{"formula": "densified amorphous SiO2 network", "case": "reaction Si-O + H2 → Si-H + H-O of one molecule with one Si-O bond, at the bond with the lowest transition state found", "xc": "rev-vdW-DF2 on r²SCAN+rVV10 geometries", "remark": "barely checked against measurements; the glass is a bond-switching model; probably about 0.2 eV too low, to judge by coupled cluster on molecules", "ΔE‡ relative to the molecule's lowest minimum beside the bond [eV]": 1.71}